{"compound": "LaPt4Bi", "space_group": "F-43m", "method": "r2SCAN", "ε2 at 0.5 eV excluding the intraband (Drude) term": 73, "ε2 at 0.75 eV excluding the intraband (Drude) term": 67, "ε2 at 1 eV excluding the intraband (Drude) term": 67, "ε2 at 1.25 eV excluding the intraband (Drude) term": 22, "ε2 at 1.5 eV excluding the intraband (Drude) term": 19, "ε2 at 2 eV excluding the intraband (Drude) term": 21}
{"compound": "KTl₂InBr₆", "space_group": "R3̄", "method": "r2SCAN+rVV10", "occupied In 5s band centre relative to the VBM [eV]": -5.80, "In 5p electron count per atom (filled states)": 1.5, "Br 4p electron count per atom (filled states)": 5.4, "occupied Br 4p band centre relative to the VBM [eV]": -1.36}